DFT results

Within MACE-MPA-0 (machine-learned potential), CuMn4Hf5 [P4/mmm, No. 123] is found to have a bulk modulus B of 123 GPa.
InMo6Si [P4/mmm, No. 123] was studied in PET-OMAD-S (machine-learned potential), where its bulk modulus B equals 221 GPa.
Pd3Ir4V [I4/mmm, No. 139] was studied in GGA-PBEsol, where its bulk modulus B equals 294 GPa.
Within GGA-PBEsol, AlGaIr4Fe2 [P4/mmm, No. 123] is found to have a bulk modulus B of 255 GPa.
Within GGA-PBEsol, Mn2Pd5Sb [I4/mmm, No. 139] (remark: not the ground state) is found to have a bulk modulus B of 165 GPa.
Co2PtCu [P4mm] was studied in GGA-PBEsol, where its bulk modulus B equals 225 GPa.
Cs2NiBr5 [P4/mmm] was studied in r2SCAN meta-GGA, where its bulk modulus B equals 12 GPa.
Within GGA-PBEsol, Zn3BeS3Se [Cm, No. 8] is found to have a bulk modulus B of 78 GPa.
Co4TaCa2Si3 [P-4m2, No. 115] was studied in r2SCAN meta-GGA, where its bulk modulus B equals 129 GPa.
HfH2S2 [C2/m] was studied in r²SCAN+D3(BJ), where its bulk modulus B equals 20 GPa.
NbSbO5 [P4/nmm, No. 129] (constrained to the NbVO5 lattice) was studied in GGA-PBEsol, where its bulk modulus B equals 130 GPa.
Within GGA-PBEsol, Pt3Fe5 [I4/mmm, No. 139] is found to have a bulk modulus B of 211 GPa.
Within PET-OMAD-S (machine-learned potential), Al2Ga3N4P [R3m, No. 160] is found to have a bulk modulus B of 153 GPa.
Sr2RhH5 [I4mm] was studied in MACE-MPA-0 (machine-learned potential), where its bulk modulus B equals 45 GPa.
Within r2SCAN meta-GGA, Al3Co4Ni2 [P-3m1, No. 164] is found to have a bulk modulus B of 172 GPa.
GaHg2AgTe4 [I-4, No. 82] was studied in GGA-PBEsol, where its bulk modulus B equals 45 GPa.
Nb3TiO8 [Pmmm] was studied in MACE-MPA-0 (machine-learned potential), where its bulk modulus B equals 218 GPa.
Within MACE-MPA-0 (machine-learned potential), Ga10CoLa2 [I4/mmm, No. 139] is found to have a bulk modulus B of 69 GPa.
Within r2SCAN meta-GGA, NiPt2Ta [Pmmn, No. 59] is found to have a bulk modulus B of 271 GPa.
Sr2Nb2O7 [C2/m] was studied in r2SCAN meta-GGA, where its bulk modulus B equals 81 GPa.
PbTe2 [Pa-3] was studied in PET-OMat-S (machine-learned potential), where its bulk modulus B equals 29 GPa.
Within PET-OMat-S (machine-learned potential), CuCo2Al3 [I4/mmm] is found to have a bulk modulus B of 152 GPa.
Ga2CuTe4 [P-42m, No. 111] was studied in r2SCAN meta-GGA, where its bulk modulus B equals 38 GPa.
Within PET-OMat-S (machine-learned potential), Cd3Pu [Pm-3m, No. 221] (remark: not the ground state) is found to have a bulk modulus B of 38 GPa.
SiSSe [Pmm2, No. 25] was studied in r²SCAN+D3(BJ), where its bulk modulus B equals 33 GPa.
Within r2SCAN meta-GGA, Ag7Au [C2/m] (on the lattice of Ag7Cu) is found to have a bulk modulus B of 138 GPa.
Within SevenNet-0 (machine-learned potential), AgOsSc2 [P4/mmm, No. 123] is found to have a bulk modulus B of 104 GPa.
In2Al3AsSb4 [R3m] was studied in GGA-PBEsol, where its bulk modulus B equals 51 GPa.
Within MACE-MPA-0 (machine-learned potential), WTa3B3 [R3m, No. 160] is found to have a bulk modulus B of 248 GPa.
Within EAM (force field), Ni2Pd [C2/m, No. 12] is found to have a bulk modulus B of 148 GPa.
YGe3 [Cmcm, No. 63] (under 2 GPa) was studied in PET-OMat-S (machine-learned potential), where its bulk modulus B equals 81 GPa.
Within optPBE-vdW, MoKCs2Br6 [Fm-3m, No. 225] is found to have a bulk modulus B of 18 GPa.